crystal & symmetry & functional & remark & top zone-centre optical mode [1/cm] \\
\hline
ordered Sn0.5Si0.5N & P-6m2 & DFT-LDA & without LO-TO splitting & 803 \\
CoAu2Pd & P4/mmm & EAM (force field) & without LO-TO splitting & 208 \\
NiPt5Fe4 & P4/mmm & PET-OMat-S (machine-learned potential) & without LO-TO splitting & 249 \\
In4Rh2IrBa & R-3m & HSE06 hybrid DFT & without LO-TO splitting & 189 \\
MnFe8Pt3Pd4 & P4mm & DFT (PBEsol) & without LO-TO splitting & 308 \\
Nb3TiGe2Sn2 & P3m1 & PET-OMAD-S (machine-learned potential) & without LO-TO splitting & 303 \\
Ni2FeTi & I4/mmm & DFT (PBEsol) & without LO-TO splitting & 289 \\
In3Co2Y3 & P-62m & HSE06 hybrid DFT & without LO-TO splitting & 178 \\